Computed values

dissociation of adsorbed SiH3N(CH3)2 into SiH2N(CH3)2* and H* on Si-terminated t-MoSi2(112) (tetragonal) | RPBE//rev-vdW-DF2 (remark: the saddle has no imaginary mode on a rigid slab) | activation barrier from the adsorbed reactant: 0.45 eV | energy of the transition state relative to the gas-phase reactant: 0.22 eV